DFT results

| formula | method | result |
|---|---|---|
| +3%-strained copper (111) surface with adsorbed O atoms | r2SCAN (VASP, free layers: 2, k points: 12, layers: 4) | adsorption energy of oxygen at a coverage of 1/4 ML -1.85 eV; differential Ead of O (θ from 1/4 to 1/2 ML) -0.6 eV |
| oxygen on a monolayer of Re on Rh on Re(0001) at +3% strain | r2SCAN (VASP, free layers: 2, k points: 12, layers: 4) | adsorption energy of oxygen at a coverage of 1/4 ML -3.94 eV; differential Ead of O (θ from 1/4 to 1/2 ML) -3.69 eV; differential O adsorption energy from 1/2 to 1 ML -3.36 eV |
| O on Fe–Re–Fe(110) under +3% strain | the mean of r2SCAN and BEEF-vdW | adsorption energy of oxygen at a coverage of 1/4 ML -3.47 eV; frequency of the oxygen vibration normal to the surface at 1/4 ML coverage 472 cm-1; energy of interchanging the first and second layers of the O-covered surface 0.066 eV per atom |
| +5%-strained palladium (111) surface with adsorbed O atoms | r2SCAN (VASP) | adsorption energy of oxygen at a coverage of 1/4 ML -1.79 eV |